Simulation summary

Calculations on Pd3SeS5 (R3) (-1% biaxial strain in the (0001) plane) with HSE06+D3(BJ) yield a calculated energy band gap of 0.00 eV.
Calculations on BiIn₂Ni₃ (#191) ((0001) plane strained biaxially by +0.75%) with r2SCAN yield a calculated energy band gap of 0.00 eV.
With HSE06, we obtain for Ti8P2Sb5As (Fmm2) a calculated energy band gap of 0.00 eV.
Measurements on In2O3 (Ia-3) find an optical gap of 3.71 eV (bixbyite). With HSE06, we obtain for bixbyite In₂O₃ (#206) a calculated energy band gap of 2.57 eV.
Calculations on BiInNa₂Br₆ (#146) with HSE06 yield a calculated energy band gap of 3.05 eV.
With HSE06, we obtain for Ni₉TiZrY (#160) a calculated energy band gap of 0.00 eV.
With LDA, we obtain for Ca₆Si₂NF (#225) (remark: doubtful: the gap is so narrow that the bands may be crossed or inverted) a calculated energy band gap of 0.06 eV.
Calculations on MnTiO₄ (#14) with WC yield a calculated energy band gap of 0.52 eV.
Calculations on GaCd₂CuS₄ (#121) ([001] axis strained uniaxially by -1%) with LDA yield a calculated energy band gap of 0.70 eV.
With HSE12+SOC, we obtain for CdPb₃Te₄ (#166) (+2.4% biaxial strain parallel to (0001), zero out-of-plane strain) a calculated energy band gap of 0.64 eV.
Calculations on HgCdTl₄Si₂Te₈ (#111) with SOGGA11-X yield a calculated energy band gap of 2.52 eV.
With HSE06, we obtain for PtHfS₃Te (#156) ([0001] axis strained uniaxially by +4.5%) a calculated energy band gap of 0.78 eV.
Calculations on Ge₂SeTe (#8) with B3LYP yield a calculated energy band gap of 1.35 eV.
With HISS, we obtain for CoHgC₄N₄Se₄ (#82) ((001) plane strained biaxially by +1.6%) a calculated energy band gap of 3.75 eV.
Calculations on W₂NbCN₂ (#38) ([100] axis strained uniaxially by -2%) with SCAN yield a calculated energy band gap of 0.00 eV.
With r2SCAN, we obtain for CoNi2Ag3Sn6 (Pm) (on the lattice of CoNi2Ag3Al6) a calculated energy band gap of 0.00 eV.
Calculations on ZrHfO₄ (#14) with LDA yield a calculated energy band gap of 3.64 eV.
With LDA, we obtain for CuAgBaSb₂ (#129) a calculated energy band gap of 0.00 eV.
With HSE06, we obtain for Al₂PdFe₂B₂ (#65) ((001) plane strained biaxially by -2.4%) a calculated energy band gap of 0.00 eV.
Calculations on Na3BrI2 (Cm) with TASK yield a calculated energy band gap of 6.94 eV.
When BiAgCs2Cl6 (Fm-3m) is measured, the band gap is 2.77 eV (elpasolite (double perovskite), powder, indirect). Calculations on elpasolite BiAgCs₂Cl₆ with HSE06 yield a calculated energy band gap of 2.94 eV.
Calculations on TiMo₂HfO₈ (#10) with SCAN yield a calculated energy band gap of 0.00 eV.
With HSE06, we obtain for Sc5PdGe4 (P4/mmm) a calculated energy band gap of 0.00 eV.
Calculations on ScCdMgN (#160) with HSE06 yield a calculated energy band gap of 0.00 eV.
With AM05, we obtain for Sr₄N₂FCl (#166) a calculated energy band gap of 1.75 eV.
Calculations on IrCu3 (C2/m) (+2% biaxial strain in the (001) plane) with PBEsol yield a calculated energy band gap of 0.00 eV.
With HSE06+D3, we obtain for Bi6Se4S2Te3 (C2/m) a calculated energy band gap of 1.53 eV.
With r2SCAN, we obtain for Bi₂AcLi₂Na (#164) a calculated energy band gap of 0.64 eV.
As measured, unstrained CdTe (F-43m) has a band gap of 1.5 eV (bulk). With HSE06, we obtain for sphalerite-type CdTe (under +4.5% shear between [001] and [110]) a calculated energy band gap of 1.38 eV.
With HSE06, we obtain for CdSnGe₂As₄ (#1) a calculated energy band gap of 0.00 eV.
Calculations on CoAg2Cu2 (I4/mmm) (+2% biaxial strain in the (001) plane, other dimensions held) with HSE06 yield a calculated energy band gap of 0.00 eV.
Calculations on LiVC2O6 (R-3) with HSEsol yield a calculated energy band gap of 2.95 eV.